Calculated properties

Crystal  Symmetry  System  Functional  Remark  Result
a-InGaZnO (In:Ga:Zn = 2:3:1)  -  In atom (bonded to 6 O at 2.10 to 2.49 Å), defect-free, quenched sample 1  HSE06 on r²SCAN geometries  such values missed their lab check, which had only other elements; a learned potential made the glass  ¹¹⁵In quadrupolar coupling constant C_Q -191 MHz
Al1 N2 Ti1  I4₁/amd  H interstitial defect, most stable site, H next to 2 Ti and 4 N and 2 Al, H taken from H2 gas  r²SCAN  not checked against measurements  solution energy E_sol excluding zero-point energy 2.55 eV; heat of solution with zero-point correction 2.70 eV
N-substituted diamond (Fd-3m, N/(N+C) = 0.781%, N content 1.4×10²¹ cm⁻³)  -  periodic array of neutral dopants, at the undoped r2SCAN lattice, site symmetry 3m, no spin-orbit coupling  HSE06 on r²SCAN geometries  not checked against measurements  N contribution to the conduction band minimum 3.8 %; conduction band edge spin splitting (minority minus majority) -0.190 eV
isolated H⁰–Os⁰ atom pair  -  lowest electronic state found, head-on collision, by centre-of-mass energy  scalar-relativistic CCSD(T)  not checked against measurements; less sure, as one determinant describes the pair poorly  minimum internuclear distance at a collision energy of 3000 eV 0.130 Å
clean amorphous InGaZnO₄ surface  -  surface Ga atom (bonded to 3 O, and to N of the adsorbate; 1.8 Å below the adsorbate-free surface's top heavy atom; one of 2 alike) beside the adsorbed product of the step Ta(NMe2)5 → Ta(NMe2)4* + NMe2*, coverage 0.86 per nm²  HSE06 ΔSCF on r²SCAN+rVV10 geometries  its lab check passed, but had no case like this; one small patch, and a learned potential made the glass; the product may have lower forms  Ga 2p3/2 BE shift from the substrate signal -0.20 eV
substitutional Mg on the Cu site in amorphous Cu₅₀Ta₅₀  -  mean over sites  RPBE on r²SCAN geometries  not checked against measurements; a learned potential made the glass; only 2 sites gave a value  substitutional energy with respect to bulk magnesium and bulk copper 0.73 eV
CHCHC adsorbed at the (011) face of PtSi with Si termination (axis convention b < a < c)  -  -  rev-vdW-DF2  -  total net Bader charge summed over the adsorbate atoms -1.53 e; adsorption-induced work function change at a coverage of one adsorbate per 1.58 nm² -0.26 eV; highest adsorbate normal-mode frequency (harmonic approximation) 3067 cm-1
wurtzite GaN alloyed with La at 8.33% of the cation sites  -  (0001) film at -2% biaxial strain, one quasi-random Ga44La4N48 cell, lowest unconstrained path found for polarization reversal in 48 formula units  r²SCAN  not checked against measurements  switching barrier E_b 87.2 meV per formula unit
bare GaAs(001)-β2(2×4)  -  reaction As2(g) → As2* (adsorption of a growth species), 2.55 nm² cell  HSE06-D3(BJ)//r²SCAN+rVV10  not checked against measurements  adsorption energy (negative values indicate binding) -1.77 eV
freestanding (110)-oriented HfO₂ thin film 3 cation layers thick, cut from the ferroelectric orthorhombic Pca2_1 phase  -  polar axis c, bare  r²SCAN+rVV10  this method missed its lab check; it may have no barrier to the lower form; only metastable  relative change in interlayer spacing from the bulk value for cation layers 1 and 2 (layer 1 at the surface, mean of the two faces) -7.0 %
Lu adatom on LuSi(001) (CrB prototype, Lu/Si termination)  -  ideal cut  GGA-PBEsol  the same calculation in r2SCAN missed its lab check on pure metals' adatoms; this ideal face wouldn't be stable in equilibrium  activation energy for migration along [100] 1.39 eV; total activation energy of diffusion (E_form + E_mig) in the [100] direction, stoichiometric crystal at 300 °C 2.92 eV; energy barrier to migration at right angles to [100] 1.65 eV; ΔE_f + ΔE_m for diffusive transport perpendicular to [100], stoichiometric crystal at 300 °C 3.18 eV
the gas-phase dissociative ionization e⁻ + AsH2(SMe) → AsH(SMe) + H⁺ + 2 e⁻  -  -  ωB97M-V//ωB97X-D3(BJ)  not checked against measurements  0 K thermochemical limit for the reaction 16.29 eV
aqueous conversion of [Ga(C3H6NO2)(H2O)4]²⁺ (octahedral, singlet, ligand bound by 1 amine N and 1 carboxyl O) to [Ga(C3H7NO2)(OH)(H2O)4]²⁺ (octahedral, singlet, ligand bound by 1 carboxyl O, protonated at amine N)  -  balanced by liquid water; ligand, in any protonation state: L-alaninate  r²SCAN-D4/SMD//B3LYP-D4 with no outer waters  not checked against measurements  standard ΔG at 25 °C -4.6 kJ/mol
(0001) face of beta-Si₃N₄ bearing 6.0 NH₂ and 6.0 NH species per square nanometre  -  O atom (bonded to C and Hf; accepting an H bond from N; one of 4 alike) of intact adsorbed Hf(OiPr)4, coverage 0.67 per nm²  r²SCAN+rVV10  -  bond length d(O-C) 1.41 Å; bond length d(O-Hf) 1.98 Å; H···A hydrogen-bond length (accepted from N) 2.19 Å; height relative to the topmost heavy atom of the surface before adsorption 2.1 Å
clean CoSi₂(111) with the surface stacking sequence Si/Co/Si  -  Cl atom (bonded to Si and Co of the surface) of reacted WCl5 (split into Cl2W (on Co and Si), 2 × Cl (on Si) and Cl (on Co and Si)), coverage 0.91 per nm²  RPBE ΔSCF on r²SCAN+rVV10 geometries  not checked against measurements; other products may be lower  Cl 2p3/2 core-electron binding energy shift (ΔCEBE) relative to Cl bound to H in an isolated HCl molecule once the adsorbate-free substrate's work function is added -3.68 eV
dissociative electron attachment to gas-phase IrCl(CO)₃ producing IrCl(CO)₂⁻ and CO  -  -  CCSD(T)//ωB97X-D3(BJ)  not checked against measurements  0 K thermochemical limit for the reaction -0.67 eV
the reaction PH3* → PH2* + H* on Si-terminated NiSi2(111)  -  -  r²SCAN+rVV10//rev-vdW-DF2  not checked against measurements  ΔE_rxn (species adsorbed separately) -0.74 eV
unsupported 10-cation-layer ZrO₂ (100) slab cleaved from the tetragonal P42/nmc phase  -  indexed on a 3.6 × 3.6 × 5.2 Å cell, bare  LDA on r²SCAN+rVV10 geometries  not checked against measurements; it may have no barrier to the lower form; only metastable  surface energy σ (mean of both faces) 1.8 J/m2; excess energy over the monoclinic bulk crystal (space group P21/c) 473.7 meV per cation; size of the vacuum-level shift from one face to the other 0.00 eV
surface reaction CH₃CH₂CHCH₂_ads → CH₃CHCHCH₂_ads + H_ads on single-crystal Ru(0001)  -  -  harmonic transition-state theory on optB88-vdW//rev-vdW-DF2  the same calculation in rev-vdW-DF2 missed its lab check on barriers  log₁₀ of the forward rate constant k_f (s⁻¹) at 200 °C 9.7; log₁₀ of the forward rate constant k_f (s⁻¹) at 300 °C 10.3; log₁₀ of the forward rate constant k_f (s⁻¹) at 400 °C 10.8; lg(k_rev/s⁻¹) at 300 °C, site-normalised, unit coverages 6.3; log10 of the reaction probability per gas-surface collision at 300 °C 0.0
reaction Al(CH3CH(CH2)CH3)2(acac)* → Al(CH3CH(CH2)CH3)2* + acac* on Al-terminated θ-CuAl2(001)  -  acac: acetylacetonate  harmonic transition-state theory on optB88-vdW//rev-vdW-DF2  the same calculation in rev-vdW-DF2 missed its lab check on barriers; DFT didn't follow the whole path  log₁₀ of the forward rate constant k_f (s⁻¹) at 200 °C -2.3; log₁₀ of the forward rate constant k_f (s⁻¹) at 300 °C 0.6; log₁₀ of the forward rate constant k_f (s⁻¹) at 400 °C 2.7; log10 of the reaction probability per gas-surface collision at 300 °C -0.6
Ru at the Mo(001)/TiN(001) coincidence interface  -  one solute atom per 0.79 nm², matched at 8:9 surface cells, rotated by 45°, TiN strained by -0.7% and -0.7%  GGA-PBEsol  the same calculation in r2SCAN missed its lab check; an idealized interface, with no sites tried inside the TiN  ΔW_sep per solute atom (Rice-Wang), solute on the Mo fracture surface, negative for embrittlement 0.86 eV
pristine NiAl(110) surface  -  etch step ClF3(g) → ClF (on 1 Al) + F (on 1 Al) + F (on 2 Al) (ClF3 breaking its Cl-F bond), 0.92 nm² cell  r²SCAN+rVV10  not checked against measurements  ΔE from the separated reactants to the product -6.35 eV
Ga dangling bond back-bonded to three N atoms near the Al₂O₃/Al₀.₂₅Ga₀.₇₅N(0001) interface  -  0.9 Å into the Al0.25Ga0.75N from interface 1, the Ga face, (0001), of Al0.25Ga0.75N against Al2O3, total charge 0, reaction: Ga• + HF → Ga-F + H  r²SCAN + harmonic transition-state theory  one path at one site in one model; the released atom ends up bonded, not free; only H's modes are counted; no tunnelling; not checked against measurements  KIE (k_H/k_D) of the reverse reaction at 125 °C 1.3; KIE (k_H/k_D) of the reverse reaction at 400 °C 1.4
an O vacancy near the interface of Hf0.5Zr0.5O2/SiO2 on Si(001)  -  4.6 Å into the amorphous Hf0.5Zr0.5O2 from interface 2, the first interface of SiO2 with Hf0.5Zr0.5O2, total charge +1, reaction: H in the O vacancy → the vacancy + H on a nearby anion  HSE06 + transition-state theory with a kT/h prefactor  one path at one site in one model; an end point may not be fully relaxed; more than one step, with one saddle converged; the end differs between HSE06 and r2SCAN; not checked against measurements  log10 of the ZPE-corrected reverse rate constant in s⁻¹ at 125 °C 7.2; log10 of the ZPE-corrected reverse rate constant in s⁻¹ at 400 °C 9.8